| formula | case | method | remark | C_Q(⁶⁷Zn) [MHz] |
|---|---|---|---|---|
| a-In–Ga–Zn–O with cation ratio In:Ga:Zn = 5:1:6 | Zn atom (bonded to 4 O; 3.90 Å from the defect) at an O vacancy (charge 0; the missing O was bonded to 1 In and 3 Zn; nearest metals In at 1.5 Å, Zn at 1.8 Å, Zn at 1.9 Å, Zn at 2.6 Å and Zn at 3.0 Å) | LAK on r2SCAN geometries | such values missed their lab check; a learned potential made the glass | 26.8 |